Computed values

Compound	Case	Method	Remark	Result
bare Mo(110) surface	reaction tBuCOOH → C5H9O2* + H* (by C-H scission; tBuCOOH = pivalic acid), surface cell area 1.12 nm²	rev-vdW-DF2//r2SCAN+rVV10	not checked against measurements	reaction energy (from the separated reactants to the adsorbed products, with the surface annealed) -1.83 eV
CH2C(O)CHC(C)O* → CH2C(CH)O* + CCO* on Ru(10-11)	-	RPBE//rev-vdW-DF2	not checked against measurements	reaction energy (each species adsorbed separately) -0.39 eV